Calculated properties

compound & space group & case & theory & remark & result \\
\hline
periclase (MgO) & - & Fe dopant on a Mg site & HSE06 & - & distance from the Fe atom to its nearest neighbour, O (charge +2) 1.89 Å; displacement of the Fe atom from the lattice site (charge +2) 0.00 Å; distance from the Fe atom to its nearest neighbour, O (charge +1) 2.05 Å; displacement of the Fe atom from the lattice site (charge +1) 0.00 Å; distance from the Fe atom to its nearest neighbour, O (charge 0) 2.10 Å; displacement of the Fe atom from the lattice site (charge 0) 0.00 Å \\
Al$_2$MgO$_4$ spinel & Fd-3m, #227 & Fe dopant on a Mg site & DD-RSH-CAM & - & distance from the Fe atom to its nearest neighbour, O (charge +4) 1.89 Å; displacement of the Fe atom from the lattice site (charge +4) 0.02 Å; distance from the Fe atom to its nearest neighbour, O (charge +2) 1.85 Å; displacement of the Fe atom from the lattice site (charge +2) 0.19 Å; distance from the Fe atom to its nearest neighbour, O (charge +1) 1.88 Å; displacement of the Fe atom from the lattice site (charge +1) 0.00 Å \\
GaInO$_4$Zn & R3m, #160 & Fe dopant on a Ga site & HSE06 & - & distance from the Fe atom to its nearest neighbour, O (charge +1) 1.84 Å; displacement of the Fe atom from the lattice site (charge +1) 0.00 Å; distance from the Fe atom to its nearest neighbour, O (charge 0) 1.93 Å; displacement of the Fe atom from the lattice site (charge 0) 0.00 Å \\
tetragonal O$_3$PbTi & P4mm, #99 & interstitial Fe atom & DD-RSH-CAM & this charge state isn't settled & distance from the Fe atom to its nearest neighbour, O (charge +3) 1.89 Å; distance from the Fe atom to its nearest neighbour, O (charge +2) 1.93 Å; distance from the Fe atom to its nearest neighbour, O (charge +1) 1.93 Å; distance from the Fe atom to its nearest neighbour, O (charge 0) 1.98 Å \\
alpha-Ga$_2$O$_3$ & - & Fe dopant on a Ga site & HSE06 & - & distance from the Fe atom to its nearest neighbour, O (charge -1) 1.99 Å; displacement of the Fe atom from the lattice site (charge -1) 0.06 Å \\
tetragonal BaO$_3$Ti & P4mm, #99 & interstitial Fe atom & DD-RSH-CAM & the perfect host is probably unstable at 0 K; this charge state isn't settled & distance from the Fe atom to its nearest neighbour, O (charge +4) 1.78 Å; distance from the Fe atom to its nearest neighbour, O (charge +3) 1.81 Å; distance from the Fe atom to its nearest neighbour, O (charge +2) 1.95 Å; distance from the Fe atom to its nearest neighbour, O (charge +1) 1.94 Å; distance from the Fe atom to its nearest neighbour, O (charge 0) 1.93 Å \\
anatase TiO2 & I41/amd & interstitial Fe & DD-RSH-CAM & this charge state isn't settled & distance from the Fe atom to its nearest neighbour, O (charge +6) 1.80 Å; distance from the Fe atom to its nearest neighbour, O (charge +3) 1.91 Å; distance from the Fe atom to its nearest neighbour, O (charge +2) 1.99 Å; distance from the Fe atom to its nearest neighbour, O (charge +1) 1.96 Å; distance from the Fe atom to its nearest neighbour, O (charge 0) 1.97 Å \\
α-SnO & P4/nmm & interstitial Fe & HSE06 & this charge state isn't settled & distance from the Fe atom to its nearest neighbour, O (charge +1) 2.06 Å \\
O$_3$W & P2$_1$/c, #14 & Fe dopant on a W site & r2SCAN & this charge state isn't settled & distance from the Fe atom to its nearest neighbour, O (charge -5) 1.86 Å; displacement of the Fe atom from the lattice site (charge -5) 0.18 Å \\
alpha-Al2O3 & R-3c & Fe on Al's site & DD-RSH-CAM & - & distance from the Fe atom to its nearest neighbour, O (charge +3) 1.85 Å; displacement of the Fe atom from the lattice site (charge +3) 0.16 Å; distance from the Fe atom to its nearest neighbour, O (charge +2) 1.85 Å; displacement of the Fe atom from the lattice site (charge +2) 0.19 Å; distance from the Fe atom to its nearest neighbour, O (charge +1) 1.86 Å; displacement of the Fe atom from the lattice site (charge +1) 0.13 Å \\
monoclinic O$_2$Zr & - & interstitial Fe atom & r2SCAN & - & distance from the Fe atom to its nearest neighbour, O (charge +4) 1.80 Å; distance from the Fe atom to its nearest neighbour, O (charge +3) 1.81 Å; distance from the Fe atom to its nearest neighbour, O (charge 0) 1.96 Å; distance from the Fe atom to its nearest neighbour, O (charge -1) 1.93 Å; distance from the Fe atom to its nearest neighbour, O (charge -2) 1.92 Å \\
cubic SrTiO3 & Pm-3m & Fe on Ti's site & r2SCAN & - & distance from the Fe atom to its nearest neighbour, O (charge +1) 1.86 Å; displacement of the Fe atom from the lattice site (charge +1) 0.00 Å; distance from the Fe atom to its nearest neighbour, O (charge -2) 2.00 Å; displacement of the Fe atom from the lattice site (charge -2) 0.01 Å \\